Simulation summary

| formula | symmetry | theory | remark | formation energy [eV/atom] |
|---|---|---|---|---|
| Ga4Au3AgO8 | R-3m | MACE-MPA-0 (machine-learned potential) | - | -1.31 |
| WB2 | R-3m | DFT (PBEsol) | - | -0.39 |
| Hf2ZrTiO2 | C2/m | LAK | doubtful: it includes the strain energy of another functional's geometry | -1.86 |
| ZnBe3Te4 | P-43m | r2SCAN meta-GGA | - | -0.48 |
| Cu4Ni2Ca | I4/mmm | DFT (PBEsol) | - | -0.04 |
| HfTa2N | P4/nmm | DFT (PBEsol) | - | -0.90 |
| MgAg2SnTe2Se2 | Fmm2 | HSE06 hybrid DFT | - | -0.50 |
| Ni5PtCo | R3m | PET-OMat-S (machine-learned potential) | - | 0.04 |
| Al4Ir5W | P4/mmm | DFT (PBEsol) | - | -0.78 |
| BiLaCs2Se4 | P2/m | LAK | - | -1.46 |
| HfZrTiSiO8 | I-4 | DFT (PBEsol) | - | -3.31 |
| BiMg5 | R32 | r2SCAN+D3(BJ)-ATM | doubtful: it includes the strain energy of another functional's geometry | -0.02 |